## Mo2Ru3 (I4/mmm, No. 139)
OFR2 results
remark: doubtful: it includes the strain energy of another functional's geometry
E_f: 0.25 eV per atom

## FeCo4Mn (P6/mmm)
rVV10 results
density of states within about 0.2 eV of the Fermi energy: 1.336 states/eV per atom
spin polarisation near the Fermi level: -43.62 %
highest spin moment of any atom: 2.736 Bohr magnetons
magnetocrystalline anisotropy K per atom (K > 0 for an easy axis): -0.019 meV atom⁻¹
MCA energy density (+ easy axis, − easy plane): -0.265 MJ/m³
mL (most magnetic element): 0.023 Bohr magnetons

## CuMn7O8 (P4/mmm, No. 123), on the lattice of Mg7CuO8
DFT-PBEsol results
net spin moment: 1.84 μB/atom

## P4SeO7 (P-1), at 4 GPa
PBEsol+D3 results
calculated direct band gap: 2.863 eV

## Ni3Pt3Ti2 (Pmmm, No. 47), +1% uniaxial strain along [010]
DFT-PBEsol results
remark: doubtful: the average over energy may be far from the value at the Fermi level itself, and can even change the other way
density of states within about 0.2 eV of the Fermi energy: 0.336 states/eV per atom

## TaB (Fm-3m)
TPSS results
density of states within about 0.2 eV of the Fermi energy: 0.184 states/eV per atom
mean Fermi speed: 6.248 10⁵ m/s

## Ni3Ag2IrCu9 (Cm)
HISS results
net spin moment: 0.21 μB/atom

## BaHf2O7Zr (C2, No. 5)
SevenNet-0 (machine-learned potential) results
remark: without LO-TO splitting
maximum zone-center phonon frequency (no LO-TO splitting): 709 1/cm

## BeGeLiNaSe4 (I-4, No. 82), -0.5% uniaxial strain along [001]
DFT-r2SCAN results
harmonic mean of the directional hole effective masses: 0.647 m_0

## Fe2Mn2Pt3 (C2/m, No. 12)
MACE-MPA-0 (machine-learned potential) results
remark: not the ground state; without LO-TO splitting
maximum zone-center phonon frequency (no LO-TO splitting): 222 1/cm

## Al2S2Se3 (Cm, No. 8)
mBEEF results
remark: doubtful: it includes the strain energy of another functional's geometry
E_f: -0.59 eV per atom

## ordered Y3Ag2Al0.5Ga0.5 (C2/m, No. 12), +0.8% biaxial strain in the (010) plane
DFT-HSE06 results
density of states within about 0.4 eV of the Fermi energy: 0.598 states/eV per atom
energy difference ΔE with respect to the unstrained lattice: 1.167 meV atom⁻¹
average in-plane stress (σxx + σyy)/2 (tensile > 0): 0.889 GPa